We ran DD-r2SCAN on F on O's site next to interstitial H in monoclinic HfO2 (P21/c) (on the O site with 3 Hf neighbours at a mean 2.08 Å, net spin 1 μB at charge -1 and 0 μB at charge -2, in a metastable form at charge -2) (remark: one charge is never the lowest (negative U); the host also self-traps holes; such values missed their lab check) and found that its emission FWHM at 0 K for hole capture in charge state -2 is 0.49 eV.

When a Se dopant on a N site (SeN) in beta-N4Si3 (on N bonded to 3 Si at 1.74 Å on average, magnetization 0 μB per cell at charge -1 and 1 μB per cell at charge -2, not the lowest-energy form at charge -1) is calculated with DD-r2SCAN (remark: it has rearranged away from the named sites; one charge is never the lowest (negative U); such values missed their lab check), the emission linewidth at 0 K for electron capture by the -1 charge state is 0.50 eV and the emission FWHM at 0 K for hole capture in charge state -2 is 0.48 eV.